- rhombohedral LaYGa2O6 (space group R32), +2% uniaxial strain along [0001], other dimensions held: PBEsol mean NN distance 2.044 Å, min. La–1NN distance 2.356 Å, maximum first-shell bond length around lanthanum 2.356 Å
- tetragonal In2Fe2CSe (space group P4mm), +1.6% biaxial strain in the (001) plane, other dimensions held: PBEsol mean NN distance 2.342 Å, min. In–1NN distance 2.815 Å, maximum first-shell bond length around indium 3.726 Å
- monoclinic ZrHf5C6 (space group C2/m), on the lattice of ZrTa5C6: r2SCAN mean NN distance 2.244 Å, mean bond length between the Hf site and its 6 nearest neighbours 2.250 Å
- cubic MgCdAl4O8 (space group F-43m), on the lattice of MgZnAl4O8: PBEsol mean NN distance 1.908 Å, mean bond length between the Cd site and its 4 nearest neighbours 2.031 Å
- tetragonal PbHfO3 (space group I4/m), on the lattice of PbTiO3: PBEsol mean NN distance 2.009 Å, mean bond length between the Hf site and its 4 nearest neighbours 1.969 Å
- cubic AlGa3P4 (space group P-43m), +3% biaxial strain in the (001) plane, other dimensions held: PBEsol mean NN distance 2.405 Å, min. P–1NN distance 2.404 Å, maximum first-shell bond length around phosphorus 2.407 Å
- cubic Hf4Co7Ge6 (space group Im-3m), on the lattice of Ti4Co7Ge6: PBEsol mean NN distance 2.432 Å, mean bond length between the Hf site and its 12 nearest neighbours 2.699 Å
- orthorhombic Fe2SiO4 (space group Fmm2), +6.75% shear strain between [010] and [100]: LDA mean NN distance 1.730 Å, min. Si–1NN distance 1.635 Å, maximum first-shell bond length around silicon 1.643 Å
- stannite Cu2MnSnS4 (space group I-42m), +2.25% biaxial strain in the (001) plane, other dimensions held: PBEsol mean NN distance 2.347 Å, min. S–1NN distance 2.317 Å, maximum first-shell bond length around sulfur 2.478 Å
- ScAg2In (space group Fm-3m), on the lattice of ScAg2Al: PBE mean NN distance 2.862 Å, mean bond length between the In site and its 8 nearest neighbours 2.862 Å
- Hg2PI (space group P3m1), on the lattice of Cd2PI: PBE+D3(BJ) mean NN distance 2.609 Å, average Hg-site bond length (first coordination sphere) 2.504 Å
- monoclinic CoGe2NiSi4 (space group Pm), on the lattice of CoPt2NiSi4: PBE mean NN distance 2.264 Å, mean bond length between the Ge site and its 10 nearest neighbours 2.740 Å
- berndtite (SnS2) (space group P-3m1), +2% uniaxial strain along [1-100], other dimensions held: PBE+D3(BJ) mean NN distance 2.585 Å, min. S–1NN distance 2.585 Å, maximum first-shell bond length around sulfur 2.610 Å
- IrPt7 (space group Cmmm), -1.5% biaxial strain in the (001) plane, other dimensions held: PBEsol mean NN distance 2.702 Å, min. Pt–1NN distance 2.695 Å, maximum first-shell bond length around platinum 2.760 Å
- monoclinic TiTa2NbC4 (space group P2/m), +1.6% uniaxial strain along [010], other dimensions held: PBE mean NN distance 2.220 Å, min. C–1NN distance 2.213 Å, maximum first-shell bond length around carbon 2.249 Å
- Mg2SnGeO4 (space group Cm), -3% uniaxial strain along [100], other dimensions held: rev-vdW-DF2 mean NN distance 2.064 Å, min. Ge–1NN distance 1.924 Å, maximum first-shell bond length around germanium 2.258 Å